Ag3CuSe2 (R-3m) was studied in TPSS (remark: doubtful: it includes the strain energy of another functional's geometry), where its ΔE relative to R32 equals 146.3 meV per atom.